{"compound": "Hf4C3", "space_group": "R-3m", "method": "r2SCAN", "bare plasma frequency ωpl [eV]": 3.12, "square root of the mean-square Fermi velocity [×10⁵ m/s]": 3.77, "interconnect figure of merit ρλ [×10⁻¹⁶ Ω m²]": 21.2, "ωp,min [eV]": 2.41, "max. plasma freq. [eV]": 3.42, "product of resistivity and electron mean free path along the most favourable axis [×10⁻¹⁶ Ω m²]": 17.5}